Computed values

CaGd2O4 (space group Fd-3m) / DFT-r2SCAN / heat of formation: -3.50 eV per atom
Sn2(PO4)F (space group P-1) / r²SCAN+rVV10 / atomic volume: 15.9 Å3/atom
tetragonal ordered K<sub>0.5</sub>Na<sub>0.5</sub>RuO<sub>3</sub> (space group P4/mmm) / DFT-r2SCAN / calculated density: 5.24 g/cc / E<sub>compound</sub> − E<sub>competing</sub> phases: 77 meV per atom / E<sub>coh</sub>: 4.50 eV per atom
tetragonal Li<sub>4</sub>RhH<sub>4</sub> (space group I4/m) / DFT-r2SCAN / net spin moment: 0.00 μB per atom
tetragonal Pt<sub>8</sub>CrO<sub>4</sub>(SO<sub>4</sub>)<sub>7</sub> (100) surface (space group P-4), no spin / DFT-r2SCAN (remark: may be polar) / γ<sub>surf</sub>: 0.82 J m⁻²
tetragonal GdCoGe (space group P4/nmm) / DFT-r2SCAN / calculated density: 8.48 g/cc / E<sub>compound</sub> − E<sub>competing</sub> phases: 17 meV per atom / E<sub>coh</sub>: 4.81 eV per atom / D(E<sub>F</sub>): 0.52 per eV per atom
rhombohedral SnWO<sub>3</sub> (space group R3m) / r²SCAN+rVV10 / calculated minimum direct energy gap: 1.13 eV
rhombohedral ScVMoO<sub>7</sub> (space group R3m) / r²SCAN+rVV10 / calculated minimum direct energy gap: 2.93 eV
MgB2N2 (space group R-3m) / DFT-HSE06 / calculated minimum direct energy gap: 5.58 eV
Cu2FeRh3O7 (space group R3m) / DFT-HSE06 / calculated minimum direct energy gap: 1.74 eV / calculated density: 6.78 g/cc / E<sub>compound</sub> − E<sub>competing</sub> phases: 18 meV per atom
PbSnSe3 (space group Pnma) / G₀W₀@r²SCAN (with r²SCAN's spin-orbit coupling added) / calculated lowest direct energy gap at the G0W0 level including spin–orbit interaction: 1.19 eV / calculated minimum direct gap minus fundamental gap from G0W0 with spin-orbit coupling: 0.04 eV
orthorhombic Li<sub>2</sub>CoP<sub>4</sub>O<sub>12</sub> (space group Pbcn) / DFT-HSE06 (remark: the magnetic order is undecided) / net spin moment: 0.00 μB per atom
Be4Ni3Al5O16 (space group P-1) / DFT-HSE06 / calculated minimum direct energy gap: 2.44 eV / calculated density: 4.35 g/cc / E<sub>compound</sub> − E<sub>competing</sub> phases: 46 meV per atom
tetragonal Sr<sub>7</sub>Al<sub>2</sub>Ti<sub>4</sub>V<sub>2</sub>As<sub>2</sub>O<sub>17</sub> (space group I4/mmm) / DFT-r2SCAN / calculated density: 5.16 g/cc / E<sub>compound</sub> − E<sub>competing</sub> phases: 15 meV per atom / E<sub>coh</sub>: 6.01 eV per atom
triclinic SrCuSb<sub>2</sub>O<sub>5</sub> (space group P1) / DFT-r2SCAN / atomic volume: 16.4 Å3/atom
hexagonal Ba<sub>2</sub>NiZn<sub>2</sub>P<sub>3</sub> (space group P6<sub>3</sub>/mmc), double counting: fixed, kelvin: 600 / PBEsol+DMFT at 600 K with a fixed double counting, paramagnetic / energy gap from paramagnetic DMFT: 0.0 eV / ratio of the DMFT effective mass to the band mass: 1.70 / DMFT Sommerfeld coefficient per mole of formula units: 16.0 mJ/(mol K²) / maximum persistent local magnetic moment along one axis in the paramagnetic state (DMFT): 0.30 μ_B / max. local √⟨m_z²⟩ (DMFT): 0.98 μ_B
monoclinic YW<sub>2</sub>O<sub>6</sub> (space group C2/m) / r²SCAN+U / maximum local magnetic moment: 0.63 μ_B / magnetisation μ<sub>0M</sub>: 0.00 T / abs(P(E<sub>F</sub>)): 0.00 %
FeOCl-type ZrNBr / r²SCAN+rVV10 / calculated density: 4.77 g/cc / E<sub>compound</sub> − E<sub>competing</sub> phases: 43 meV per atom / E<sub>coh</sub>: 5.99 eV per atom
monoclinic Cs<sub>2</sub>AuBi (space group P2<sub>1</sub>/m) / DFT-r2SCAN / net spin moment: 0.00 μB per atom
(NH4)4P4O12 (space group Cmce) / r²SCAN+rVV10 / shear elastic modulus: 10 GPa / Young's modulus E: 28 GPa
orthorhombic TaRhCu (010) surface (space group Cmcm) / DFT-r2SCAN / E<sub>vac</sub> − E<sub>F</sub>: 4.87 eV
orthorhombic Zr<sub>3</sub>RuB<sub>4</sub> (space group Pmmm) / DFT-r2SCAN / incompressibility: 224 GPa
monoclinic Ga(HF<sub>2</sub>)F<sub>2</sub> (space group Cc) / r²SCAN+rVV10 / calculated density: 4.11 g/cc / E<sub>compound</sub> − E<sub>competing</sub> phases: 44 meV per atom / E<sub>coh</sub>: 3.96 eV per atom
tetragonal Cu<sub>10</sub>ZnAl<sub>7</sub>Ti<sub>2</sub>Se<sub>20</sub> (space group I-4) / DFT-r2SCAN / atomic volume: 21.8 Å3/atom